{"formula": "aqueous [VF4(OH)(H2O)]⁻", "case": "octahedral, doublet", "xc": "ωB97M-V/SMD//B3LYP-D4 with no outer waters", "lowest V–F Wiberg bond index": 0.55, "greatest Wiberg index W(V–F)": 0.68, "V–OH Wiberg bond index": 0.93, "WBI for the V–O_water bond": 0.20}